First-principles data

optB88-vdW//rev-vdW-DF2 gives the reaction MoH2Cp2* → MoHCp2* + H* on Mo(110) precovered with 4.6 NH per nm² (1.75 nm² surface supercell) (remark: the same calculation in rev-vdW-DF2 missed its lab check on clean surfaces' barriers) a transition-state destabilisation relative to the clean surface, both energies referenced to the gas (positive = less stable) of 0.59 eV. optB88-vdW//rev-vdW-DF2 predicts that the reaction Ti(CH3)Cl3* → Ti(CH3)Cl2* + Cl* on Al-terminated γ-TiAl(110) precovered with 17.5 Al per nm² (1.37 nm² cell) (remark: the same calculation in rev-vdW-DF2 missed its lab check on clean surfaces' barriers; DFT didn't follow the whole path; it binds differently on the clean surface) has a transition-state destabilisation relative to the clean surface, both energies referenced to the gas (positive = less stable) of 1.39 eV. rev-vdW-DF2 predicts that CH3CH2OH(a) → CH3CH2O(a) + H(a) on Ru(0001) precovered with 1.3 hexafluoroacetylacetonato ligands/nm² (1.59 nm² cell, hfac: hexafluoroacetylacetonate) (remark: this method missed its lab check on clean surfaces' barriers; the barrier may be too high, as the path starts above the reactants' lowest state; the clean surface's cell may differ in width) has a transition-state destabilisation relative to the clean surface, both energies referenced to the gas (positive = less stable) of -0.02 eV. RPBE//rev-vdW-DF2 gives the reaction Ni(CH2CHCH2)(Cp)* → Ni(CH2CHCH)(Cp)* + H* on Ni/Si-terminated NiSi(111) precovered with 4.3 I per nm² (1.16 nm² surface supercell) (remark: the layer rearranges into a higher form than its reference, and a lower one may exist; the clean surface was searched harder than the layer; it binds differently on the clean surface) a transition-state destabilisation relative to the clean surface, both energies referenced to the gas (positive = less stable) of 0.96 eV. RPBE//rev-vdW-DF2 predicts that the splitting of surface-bound CH3CH2I into surface-bound CH2CH2I and H on the iridium (111) surface already carrying 1.9 ethylcyclopentadienyl ligands per square nanometer (1.61 nm² surface supercell) (remark: the clean surface's cell may differ in width; further bonds break past the saddle) has a transition-state destabilisation relative to the clean surface, both energies referenced to the gas (positive = less stable) of 0.26 eV. rev-vdW-DF2 predicts that the dissociation of adsorbed SiH3Cl into adsorbed SiH3 and Cl on the Ni-covered, Si-terminated NiSi2(111) surface (15.6 Ni nm⁻²) (1.15 nm² surface supercell) (remark: this method missed its lab check on clean surfaces' barriers; it binds differently on the clean surface) has a transition-state destabilisation relative to the clean surface, both energies referenced to the gas (positive = less stable) of -1.73 eV. r²SCAN+rVV10//rev-vdW-DF2 gives the reaction Si3H8* → SiH3SiH2SiH2* + H* on Co/Si-terminated CoSi(100) precovered with 0.6 iPr-dad per nm² (1.56 nm² cell, iPr-dad: 1,4-diisopropyl-1,4-diazabutadiene) (remark: the same calculation in rev-vdW-DF2 missed its lab check on clean surfaces' barriers; the slab's lower magnetic state isn't used; the clean surface's value is doubtful; the clean surface's cell may differ in width) a transition-state destabilisation relative to the clean surface, both energies referenced to the gas (positive = less stable) of 0.16 eV. rev-vdW-DF2 gives the HCOOH* → HCO* + OH* step on acac-precovered Rh(111) (1.3 acac nm⁻²) (1.57 nm² cell, acac: acetylacetonate) (remark: this method missed its lab check on clean surfaces' barriers; the barrier may be too high, as the path starts above the reactants' lowest state; the clean surface's value is doubtful; the clean surface's cell may differ in width) a transition-state destabilisation relative to the clean surface, both energies referenced to the gas (positive = less stable) of -0.02 eV. RPBE//rev-vdW-DF2 predicts that the reaction Mo(CH3NCH2)(N(CH3)2)* → Mo(N(CH3)2)* + CH3NCH2* on Si-terminated Mo3Si(110) precovered with 14.8 Si per nm² (1.35 nm² surface supercell) (remark: the layer has a lower arrangement that the search missed; the saddle has no imaginary mode on a rigid slab) has a transition-state destabilisation relative to the clean surface, both energies referenced to the gas (positive = less stable) of -0.22 eV.